DFT results

monoclinic ordered Ga0.25In0.75N (Pm), (001)-plane biaxial strain: +1% / PET-MAD-S 1.6 (machine-learned potential) / atomic volume 14.6 Å3/atom
hexagonal TaAl2 (P6/mmm) / DFT-LDA / atomic volume 15.6 Å3/atom
Li6SiWSe8 (P-42m) / PET-OMAD-S (machine-learned potential) / atomic volume 29.3 Å3/atom
Nb / DFT-LDA / incompressibility 195 GPa; vs experimental value: bulk modulus = 171 GPa (bcc)
triclinic GeSnSi4N8 (P1) / SevenNet-l3i5 (machine-learned potential) / elastic-constant Debye temperature TD 716.3 K
trigonal Hg3S2Te (P3m1) / WC / atomic volume 28.3 Å3/atom
tetragonal Ru2Co3Si10 (I4/mmm) / DFT (PBE) / electronic density of states near the Fermi level (within about 0.4 eV) 0.436 states/eV per atom
orthorhombic RuRhCo6 (Pmm2), [010], [001] shear strain component = +1.8% / DFT (PBEsol) / electronic density of states near the Fermi level (within about 0.2 eV) 1.134 states/eV per atom / spin polarization around the Fermi energy -10.27 % / maximum site-projected spin moment 1.636 Bohr magnetons / strain energy per atom 1.265 meV/atom / stress in shear 2.006 GPa
trigonal ordered Al0.5Ga0.5P (P3m1) / DFT (PBE) / atomic volume 20.9 Å3/atom
orthorhombic TaWRu2Co2 (Imm2) / DFT (PBEsol) / density 14.15 g/cm^3 / mean distance to the closest neighbouring atom 2.519 Å / lattice parameter along the a axis 4.747 Å / unit cell dimension b 4.957 Å / length of lattice vector c 6.829 Å / average W-site bond length (16 nearest neighbors) 2.873 Å
Ga3P2As (Imm2) / DFT (PBE) / transverse sound velocity vt of the polycrystalline aggregate 3.282 km s⁻¹ / elastic-constant Debye temperature TD 387.6 K
Sn2GeSe6, 2D form / DFT (PBE) / lattice parameter along the a axis 6.560 Å / mean distance to the closest neighbouring atom 2.633 Å / z_max − z_min of the atomic positions 3.128 Å
tetragonal Ba2FeNbO6 (P4/mmm), (001)-plane biaxial strain: +1% / DFT (PBEsol) / atomic volume 13.3 Å3/atom
monoclinic Sc2GaAlO6 (Cm), in the In2GaAlO6 lattice / r2SCAN meta-GGA (remark: doubtful) / hole conductivity effective mass (directional harmonic mean) 2.455 m0
Na4FeO3 (Cc), -1% uniaxial strain along [001] / r2SCAN meta-GGA / maximum distance from Fe to its first-shell neighbors 1.885 Å / mean strain normal to the load axis 0.209 %
tetragonal YNbO4 (P4/nbm) / DFT (PBEsol) / heat of formation -3.24 eV per atom